{"formula": "chlorine-passivated germanium (001) surface with 2×1 periodicity", "case": "reaction SiH2(g) + Cl* → SiH2Cl* (insertion in a surface bond) at a surface Sn atom next to Ge, 2.56 nm² cell", "xc": "ωB97M-V//r2SCAN+rVV10", "remark": "not checked against measurements; a structure isn't fully relaxed", "precursor-state adsorption energy before reaction (negative = bound) [eV]": -1.54, "energy change on going from the separated reactants to the product [eV]": -3.07}
{"formula": "reaction Rh(acac)(CO)2* → Rh(acac)(CO)* + CO* on Rh(211) precovered with 7.3 CO per nm²", "case": "1.78 nm² cell, acac: acetylacetonate", "xc": "harmonic transition-state theory on RPBE//rev-vdW-DF2", "remark": "may be too fast, as any rise to the separated fragments isn't counted; the reactant is unbound in this method, so this means little", "log10 of the rate constant of the forward reaction in s⁻¹ at 200 °C": 12.1, "log10 of the rate constant of the forward reaction in s⁻¹ at 300 °C": 12.2, "log10 of the rate constant of the forward reaction in s⁻¹ at 400 °C": 12.3}
{"formula": "amorphous In-Zn oxide (In:Zn = 1:1)", "case": "O atom (bonded to 1 In and 3 Zn at 1.92 to 2.16 Å), defect-free, quenched sample 6", "xc": "r2SCAN with semicore states", "remark": "such values missed their lab check; a learned potential made the glass", "NQCC C_Q for ¹⁷O [MHz]": -1.86}
{"formula": "C diffusion along the coincidence interface of Mo(001) with TiN(001)", "case": "matched at 8:9 surface cells, rotated by 45°, TiN strained by -0.7% and -0.7%", "xc": "RPBE", "remark": "the same calculation in r2SCAN missed its lab check; an idealized interface", "solute segregation energy from the preferred site in bulk molybdenum (negative for binding) [eV]": -2.05}
{"formula": "(Mg, Ta):Hf0.5Zr0.5O2, antipolar orthorhombic Pbca, Mg/(all cations) = 6.25%, Ta/(all cations) = 12.5%", "case": "stress-free, one quasi-random Hf13Zr13Ta4Mg2O64 cell", "xc": "DFT-r2SCAN", "remark": "not checked against measurements", "minimum pseudocubic lattice parameter [Å]": 5.000, "median of the three pseudocubic lattice parameters [Å]": 5.059, "longest pseudocubic lattice constant [Å]": 5.224}
{"formula": "gaseous SOCl2", "case": "name: thionyl chloride", "xc": "binary-encounter-Bethe (BEB) theory on G0W0 levels//ωB97X-D3(BJ)", "remark": "not checked against measurements", "⟨σ_ion v⟩ for Maxwellian electrons at kT_e = 2 eV [m³/s]": 1.5e-16, "⟨σ_ion v⟩ for Maxwellian electrons at kT_e = 3 eV [m³/s]": 1.6e-15, "⟨σ_ion v⟩ for Maxwellian electrons at kT_e = 5 eV [m³/s]": 1.2e-14, "⟨σ_ion v⟩ for Maxwellian electrons at kT_e = 10 eV [m³/s]": 7.1e-14}
{"formula": "tetragonal WSi2", "sg": "I4/mmm", "case": "Os in solid solution, rich limits set by the pure elements or spontaneous vacancies, ignoring other compounds", "xc": "optB86b-vdW on r2SCAN geometries", "remark": "the same calculation in r2SCAN missed its lab check; may not be converged with the cell's size; this route is in doubt", "Q (V_W mechanism, equilibrium, W-rich, from the most stable site) [eV]": 9.17, "equilibrium Ea for W-vacancy-assisted diffusion from the ground-state site, Si-rich [eV]": 8.24}
{"formula": "α-cristobalite SiO2(101) slab terminated by 4.9 single Si–OH groups per nm² of surface", "case": "etch step (*NH)SiF3 + HCl(g) → *NH2 + SiClF3(g) (HCl breaking the last Si-N back bond), 1.63 nm² cell", "xc": "HSE06-D3(BJ)//r2SCAN+rVV10", "remark": "the reference surface relaxed to a lower form; the saddle covers only a later part of the step", "calculated HOMO–LUMO gap of the thin slab at the transition state, including surface states [eV]": 6.87}
{"formula": "the aqueous cleavage of the Si-O bond of Si(OH)2F-OSi(OH)3 (a cluster model of SiO2) by H3PO4 with H3O⁺", "case": "3 further explicit waters, etchant at 1 mol/L, its parts already together, an alternative to the lowest path found, associative path", "xc": "ωB97M-V/SMD//B3LYP-D4", "remark": "this method missed its lab check", "Gibbs energy of activation at 25 °C taken as the largest increase from the reactants or any preceding minimum [kJ/mol]": 63.8}
{"formula": "amorphous In-Ga-Zn oxide (In:Ga:Zn = 1:1:2)", "case": "In atom (bonded to 5 O at 2.02 to 2.61 Å), defect-free, quenched sample 8", "xc": "LAK on r2SCAN geometries", "remark": "such values missed their lab check, which had only other elements; a learned potential made the glass", "¹¹⁵In NQCC (C_Q) [MHz]": -306}
{"formula": "gaseous POCl2", "case": "name: dichlorooxophosphorus", "xc": "G0W0@ωB97X-D3(BJ)//ωB97X-D3(BJ)", "remark": "not checked against measurements", "binding energy of occupied level 7 counted down from the HOMO, degenerate levels counted once [eV]": 13.5, "binding energy of occupied level 8 counted down from the HOMO, degenerate levels counted once [eV]": 13.8, "binding energy of occupied level 9 counted down from the HOMO, degenerate levels counted once [eV]": 14.6, "binding energy of occupied level 10 counted down from the HOMO, degenerate levels counted once [eV]": 15.1, "binding energy of occupied level 11 counted down from the HOMO, degenerate levels counted once [eV]": 15.2, "binding energy of occupied level 12 counted down from the HOMO, degenerate levels counted once [eV]": 15.6}
{"formula": "4H-SiC", "sg": "P63mc", "case": "Ge on Si's site next to a vacancy of Si, on the quasi-cubic site of Si and the quasi-cubic site of Si, net spin 2 μB at charge -2 and 1 μB at charge -3", "xc": "DD-r2SCAN", "remark": "the spin is unsure; the pair isn't bound at some charges; such values missed their lab check", "relaxation energy in charge state -2, from the equilibrium geometry of charge state -3 [eV]": 0.35, "Huang–Rhys factor S for relaxation in charge state -2 from the geometry of charge state -3": 4.8, "effective vibrational quantum ħΩ at charge -2 along the generalized coordinate Q between charge states -2 and -3 [meV]": 65, "relaxation energy in charge state -3, from the equilibrium geometry of charge state -2 [eV]": 0.38, "Huang–Rhys factor S for relaxation in charge state -3 from the geometry of charge state -2": 5.0, "effective vibrational quantum ħΩ at charge -3 along the generalized coordinate Q between charge states -2 and -3 [meV]": 69}